Relaxed structures from a DFT study of an ordered monolayer of the sulfonic acid C6H6O3S (R-SO3H → RSO3* + ½ H2, R = phenyl) on bare Al(111)

They can include metastable forms, forms that only their symmetry keeps from distorting, and reference structures, such as a clean host or a free molecule. Many lattices were held, and may come from another functional. Learned potentials proposed many of the starting structures, and made any amorphous part.

A slab (24 Al, 12 C, 10 H, 6 O and 2 S atoms), relaxed in rev-vdW-DF2 with the first 12 atoms held:
54
Lattice="-8.4608 0 0 0 -4.8848 0 0 0 30" pbc="T T F"
Al -5.641 -3.257 1
Al -2.82 -3.257 1
Al 0 -3.257 1
Al -7.051 -0.814 1
Al -4.23 -0.814 1
Al -1.41 -0.814 1
Al -7.051 -4.071 3.303
Al -4.23 -4.071 3.303
Al -1.41 -4.071 3.303
Al -5.641 -1.628 3.303
Al -2.82 -1.628 3.303
Al 0 -1.628 3.303
Al -8.455 -4.86 5.637
Al -5.646 -4.861 5.633
Al -2.821 -4.862 5.634
Al -7.05 -2.42 5.635
Al -4.225 -2.418 5.633
Al -1.416 -2.417 5.637
Al -5.624 -3.209 8.041
Al -2.82 -3.244 8.042
Al -0.014 -3.211 8.045
Al -7.05 -0.801 8.042
Al -4.246 -0.767 8.04
Al -1.396 -0.768 8.045
O -8.276 -3.325 10.142
O -5.813 -3.324 10.146
O -4.057 -0.881 10.142
O -1.595 -0.882 10.144
O -2.816 -3.015 10.151
O -7.054 -0.574 10.151
S -7.042 -4.037 10.581
S -2.83 -1.593 10.58
C -7.04 -4.034 12.334
C -2.839 -1.59 12.333
H -1.495 -3.285 12.447
H -8.387 -0.842 12.44
H -4.177 -4.781 12.45
H -5.7 -2.342 12.458
C -6.29 -3.071 13.018
C -2.065 -2.542 13.011
C -3.591 -0.626 13.013
C -7.819 -0.1 13.007
C -6.317 -3.071 14.412
C -2.057 -2.522 14.404
C -3.573 -0.626 14.408
C -7.835 -0.08 14.4
H -4.158 -4.763 14.948
H -1.465 -3.264 14.944
H -8.432 -0.821 14.936
H -5.733 -2.325 14.955
C -7.086 -4.014 15.103
C -2.809 -1.57 15.103
H -7.102 -4.008 16.196
H -2.8 -1.565 16.196

A slab (24 Al, 12 C, 10 H, 6 O and 2 S atoms), relaxed in rev-vdW-DF2 with the first 12 atoms held:
54
Lattice="-1.4101 7.3272 0 -5.6405 0 0 0 0 30" pbc="T T F"
Al -5.641 1.628 1
Al -2.82 1.628 1
Al -4.23 4.071 1
Al -1.41 4.071 1
Al -5.641 6.513 1
Al -2.82 6.513 1
Al -4.23 0.814 3.303
Al -1.41 0.814 3.303
Al -5.641 3.257 3.303
Al -2.82 3.257 3.303
Al -4.23 5.699 3.303
Al -1.41 5.699 3.303
Al -2.79 0.003 5.644
Al -4.203 2.443 5.624
Al -1.435 2.461 5.611
Al -5.634 4.841 5.635
Al -2.819 4.894 5.643
Al -1.422 7.297 5.576
Al -5.684 1.593 7.841
Al -5.681 6.474 7.877
Al -2.852 1.612 8.13
Al -4.233 4.039 8.158
Al -1.445 4.052 8.217
Al -2.814 6.491 8.221
O -2.83 1.448 10.096
O -4.4 3.982 10.13
O -1.217 4.031 10.202
O -2.999 6.66 10.195
S -2.72 0.121 10.788
S -5.619 3.436 10.809
O -5.389 6.73 10.833
O -5.651 1.989 10.873
H -3.535 4.785 12.28
H -1.674 6.956 12.279
C -2.249 0.465 12.456
C -5.538 4.018 12.474
H -4.182 1.35 12.843
C -1.002 0.079 12.949
H -1.886 3.288 12.899
C -4.367 4.595 12.961
C -3.219 1.058 13.27
C -0.99 3.761 13.304
C -0.738 0.282 14.306
C -4.297 4.922 14.315
C -2.934 1.258 14.62
C -0.904 4.095 14.655
H -3.396 5.395 14.703
H -6.826 7.295 14.713
C -1.697 0.864 15.138
C -5.379 4.674 15.161
H -3.681 1.732 15.262
H -1.75 3.89 15.313
H -1.476 1.018 16.198
H -5.313 4.938 16.22

A slab (24 Al, 12 C, 10 H, 6 O and 2 S atoms), relaxed in rev-vdW-DF2 with the first 12 atoms held:
54
Lattice="-8.4608 0 0 0 -4.8848 0 0 0 30" pbc="T T F"
Al -5.641 -3.257 1
Al -2.82 -3.257 1
Al 0 -3.257 1
Al -7.051 -0.814 1
Al -4.23 -0.814 1
Al -1.41 -0.814 1
Al -7.051 -4.071 3.303
Al -4.23 -4.071 3.303
Al -1.41 -4.071 3.303
Al -5.641 -1.628 3.303
Al -2.82 -1.628 3.303
Al 0 -1.628 3.303
Al -5.617 -4.852 5.635
Al -0.02 -4.85 5.633
Al -4.251 -2.408 5.62
Al -1.387 -2.409 5.62
Al -7.051 -2.45 5.654
Al -2.822 -0.006 5.656
Al -2.818 -3.208 7.878
Al -7.051 -0.781 7.892
Al -5.619 -3.212 8.136
Al -1.388 -0.782 8.141
Al -0.017 -3.2 8.173
Al -4.248 -0.794 8.178
O -5.802 -3.252 10.116
O -1.575 -0.743 10.12
O -8.253 -3.22 10.184
O -4.024 -0.777 10.186
O -7.055 -0.436 10.641
S -7.017 -3.871 10.735
O -2.83 -3.568 10.678
S -2.79 -0.133 10.749
H -1.336 -2.224 12.15
H -5.578 -1.787 12.159
C -6.913 -3.462 12.45
C -2.686 -0.566 12.458
C -6.105 -2.409 12.887
C -1.868 -1.615 12.885
H -3.984 -3.809 12.995
H -8.198 -0.233 12.969
C -7.596 -4.289 13.345
C -3.375 -4.637 13.362
C -5.982 -2.198 14.262
C -1.744 -1.839 14.258
H -1.102 -2.648 14.609
H -5.348 -1.387 14.621
C -3.24 -4.877 14.729
C -7.463 -4.062 14.714
C -6.653 -3.019 15.172
C -2.422 -1.032 15.177
H -7.985 -4.716 15.418
H -3.766 -4.234 15.44
H -6.542 -2.846 16.246
H -2.308 -1.215 16.249

A slab (28 Al, 12 C, 10 H, 6 O and 2 S atoms), relaxed in rev-vdW-DF2 with the first 14 atoms held:
58
Lattice="-9.8709 -2.4424 0 0 -4.8848 0 0 0 30" pbc="T T F"
Al -7.051 -5.699 1
Al -4.23 -5.699 1
Al -8.461 -3.257 1
Al -5.641 -3.257 1
Al -2.82 -3.257 1
Al 0 -3.257 1
Al -1.41 -0.814 1
Al -8.461 -6.513 3.303
Al -7.051 -4.071 3.303
Al -4.23 -4.071 3.303
Al -1.41 -4.071 3.303
Al -5.641 -1.628 3.303
Al -2.82 -1.628 3.303
Al 0 -1.628 3.303
Al -5.645 -4.917 5.579
Al -2.828 -4.883 5.65
Al -0.01 -4.883 5.597
Al -7.084 -2.435 5.586
Al -4.211 -2.435 5.586
Al -1.41 -2.441 5.597
Al -8.464 -4.884 5.654
Al -5.649 -3.281 7.825
Al -0.018 -3.284 8.042
Al -8.467 -3.245 8.026
Al -2.828 -3.242 8.01
Al -1.405 -0.839 8.043
Al -7.017 -5.752 8.051
Al -4.279 -5.751 8.058
O -9.649 -5.604 10.148
O -7.182 -5.617 10.125
O -4.115 -5.611 10.113
O -8.41 -3.482 10.165
O -2.888 -3.476 10.163
O -1.649 -0.715 10.155
S -8.408 -4.906 10.584
S -2.892 -4.899 10.582
C -8.384 -4.928 12.338
C -2.937 -4.924 12.334
H -6.949 -6.539 12.44
H -4.363 -1.658 12.411
H -9.827 -3.317 12.461
H -1.502 -3.306 12.482
C -7.574 -5.849 13.011
C -9.213 -4.028 13.021
C -2.121 -4.022 13.031
C -3.75 -0.967 12.993
C -7.592 -5.857 14.405
C -9.218 -4.054 14.413
C -2.134 -4.052 14.423
C -3.749 -0.979 14.388
H -6.971 -6.573 14.947
H -4.373 -1.702 14.919
H -9.852 -3.35 14.958
H -1.511 -3.347 14.978
C -8.409 -4.963 15.106
C -2.948 -4.968 15.102
H -8.414 -4.973 16.199
H -2.957 -4.981 16.195

A slab (28 Al, 12 C, 10 H, 6 O and 2 S atoms), relaxed in rev-vdW-DF2 with the first 14 atoms held:
58
Lattice="-9.8709 -2.4424 0 0 -4.8848 0 0 0 30" pbc="T T F"
Al -7.051 -5.699 1
Al -4.23 -5.699 1
Al -8.461 -3.257 1
Al -5.641 -3.257 1
Al -2.82 -3.257 1
Al 0 -3.257 1
Al -1.41 -0.814 1
Al -8.461 -6.513 3.303
Al -7.051 -4.071 3.303
Al -4.23 -4.071 3.303
Al -1.41 -4.071 3.303
Al -5.641 -1.628 3.303
Al -2.82 -1.628 3.303
Al 0 -1.628 3.303
Al -9.858 -7.315 5.608
Al -8.497 -4.868 5.637
Al -5.624 -4.912 5.579
Al -7.072 -2.468 5.588
Al -1.412 -2.483 5.613
Al -4.194 -2.423 5.617
Al -2.849 -4.869 5.653
Al -7.038 -5.754 7.861
Al -5.619 -3.295 7.851
Al -1.406 -0.855 7.861
Al -8.429 -3.265 8.131
Al -4.263 -5.744 8.22
Al -2.821 -3.276 8.199
Al -0.012 -3.309 8.169
O -9.78 -5.523 10.146
O -8.45 -3.456 10.081
O -4.181 -5.564 10.176
O -2.941 -3.44 10.158
S -8.648 -4.771 10.78
O -7.427 -5.548 10.875
S -3.23 -4.687 10.941
O -2.034 -5.369 11.389
H -5.552 -5.776 12.256
C -9.168 -4.346 12.409
C -4.121 -4.166 12.376
H -0.688 -3.551 12.546
H -7.835 -2.642 12.479
H -2.838 -2.446 12.671
C -5.178 -4.943 12.849
C -8.541 -3.265 13.035
C -3.635 -3.066 13.088
C -0.221 -2.712 13.068
C -5.75 -4.614 14.079
C -4.204 -2.766 14.325
C -8.852 -2.998 14.367
C -0.526 -2.423 14.4
H -6.587 -5.205 14.456
C -5.255 -3.541 14.823
H -1.251 -3.045 14.93
H -8.378 -2.155 14.873
H -3.835 -1.907 14.89
C -9.778 -3.794 15.048
H -5.703 -3.295 15.789
H -0.149 -1.133 16.091

A slab (28 Al, 12 C, 10 H, 6 O and 2 S atoms), relaxed in rev-vdW-DF2 with the first 14 atoms held:
58
Lattice="-5.6405 -4.8848 0 1.4101 -7.3272 0 0 0 30" pbc="T T F"
Al -4.23 -10.584 1
Al -2.82 -8.141 1
Al 0 -8.141 1
Al -4.23 -5.699 1
Al -1.41 -5.699 1
Al -2.82 -3.257 1
Al 0 -3.257 1
Al -4.23 -8.956 3.303
Al -1.41 -8.956 3.303
Al -2.82 -6.513 3.303
Al 0 -6.513 3.303
Al -4.23 -4.071 3.303
Al -1.41 -4.071 3.303
Al 0 -1.628 3.303
Al -4.238 -7.364 5.616
Al -1.427 -7.373 5.647
Al 1.366 -7.323 5.623
Al -2.828 -4.899 5.59
Al 0.004 -4.889 5.632
Al -1.39 -2.443 5.642
Al -2.845 -9.773 5.653
Al -1.411 -5.754 7.939
Al -4.22 -5.727 7.862
Al -2.802 -3.327 7.91
Al -4.26 -10.649 8.141
Al 0.007 -3.298 8.102
Al -2.8 -8.152 8.156
Al 0.005 -8.165 8.237
O -4.134 -10.494 10.134
O -2.787 -8.435 10.135
O -0.031 -3.141 10.054
O 0.126 -8.367 10.232
O -3.131 -3.306 10.523
S -2.916 -9.818 10.698
S -0.265 -1.921 10.892
O -4.701 -6.084 11.246
H -0.814 -4.631 11.722
H -3.114 -7.436 12.319
C -3.242 -9.591 12.419
C -0.951 -2.579 12.389
C -1.056 -3.963 12.551
H -4.806 -4.395 12.736
C -3.284 -8.304 12.958
C -3.468 -10.732 13.194
H 0.206 -7.941 13.257
C -1.274 -1.692 13.418
C -1.477 -4.461 13.784
H -1.562 -5.542 13.923
C -3.597 -8.161 14.312
C -3.781 -10.567 14.542
C -1.693 -2.206 14.645
H -3.662 -7.159 14.745
C -1.787 -3.588 14.829
C -3.853 -9.285 15.099
H -3.968 -11.447 15.164
H -0.55 -8.852 15.455
H -2.117 -3.985 15.793
H -4.114 -9.164 16.153

A slab (16 Al, 6 C, 5 H, 3 O and 1 S atoms), relaxed in rev-vdW-DF2 with the first 8 atoms held:
31
Lattice="2.8203 4.8848 0 -2.8203 4.8848 0 0 0 30" pbc="T T F"
Al 0 1.628 1
Al -1.41 4.071 1
Al 1.41 4.071 1
Al 0 6.513 1
Al 0 3.257 3.303
Al -1.41 5.699 3.303
Al 1.41 5.699 3.303
Al 0 8.141 3.303
Al 1.405 2.436 5.649
Al -0.013 4.881 5.648
Al -1.384 2.459 5.694
Al -2.804 4.895 5.679
Al 1.385 4.045 7.937
Al -0.058 6.503 7.94
Al -0.036 1.593 8.302
Al -1.42 4.095 8.343
O -0.268 1.665 10.232
O -1.187 3.951 10.304
S -1.084 2.643 11.039
O 0.454 7.005 11.448
H -0.188 5.089 12.342
C -0.097 2.933 12.473
H 0.186 0.806 12.768
C 0.143 4.228 12.924
C 0.364 1.808 13.165
C 0.847 4.396 14.119
C 1.058 1.995 14.357
H 1.05 5.406 14.481
C 1.297 3.287 14.837
H -1.398 6.01 14.909
H 1.845 3.427 15.773

A slab (16 Al, 6 C, 5 H, 3 O and 1 S atoms), relaxed in rev-vdW-DF2 with the first 8 atoms held:
31
Lattice="-5.6405 0 0 0 -4.8848 0 0 0 30" pbc="T T F"
Al -2.82 -3.257 1
Al 0 -3.257 1
Al -4.23 -0.814 1
Al -1.41 -0.814 1
Al -4.23 -4.071 3.303
Al -1.41 -4.071 3.303
Al -2.82 -1.628 3.303
Al 0 -1.628 3.303
Al -4.231 -2.401 5.637
Al -1.407 -2.401 5.634
Al -5.638 -0.006 5.665
Al -2.821 -0.013 5.681
Al -5.636 -3.213 7.918
Al -2.817 -3.2 7.863
Al -4.249 -0.791 8.215
Al -1.384 -0.779 8.183
O -1.567 -0.704 10.143
O -4.027 -0.808 10.18
S -2.807 -0.225 10.845
O -2.888 -3.673 10.986
H -0.873 -1.992 12.073
C -2.725 -0.95 12.453
C -1.655 -1.776 12.802
H -4.574 -4.881 13.046
C -3.756 -0.655 13.349
C -1.634 -2.332 14.082
H -0.811 -2.993 14.367
C -3.72 -1.22 14.622
C -2.663 -2.061 14.986
H -4.523 -1.007 15.332
H -2.644 -2.511 15.982

A slab (16 Al, 6 C, 5 H, 3 O and 1 S atoms), relaxed in rev-vdW-DF2 with the first 8 atoms held:
31
Lattice="2.8203 4.8848 0 -2.8203 4.8848 0 0 0 30" pbc="T T F"
Al 0 1.628 1
Al -1.41 4.071 1
Al 1.41 4.071 1
Al 0 6.513 1
Al 0 3.257 3.303
Al -1.41 5.699 3.303
Al 1.41 5.699 3.303
Al 0 8.141 3.303
Al 1.416 2.453 5.66
Al -0.005 4.852 5.704
Al 1.405 7.333 5.651
Al 0.001 9.749 5.672
Al -0.013 1.643 7.937
Al 0.024 6.551 7.954
Al -1.424 4.12 8.34
Al 1.434 4.06 8.314
O 1.259 3.913 10.247
O -1.174 4.298 10.296
S -0.005 3.72 11.046
O -0.22 2.354 11.462
H -1.676 5.726 12.332
C 0.238 4.729 12.475
H 2.222 3.915 12.781
C -0.765 5.588 12.916
C 1.441 4.573 13.17
C -0.56 6.293 14.105
C 1.625 5.279 14.356
H -1.335 6.977 14.459
C 0.625 6.138 14.825
H 2.56 5.166 14.909
H 0.777 6.694 15.753
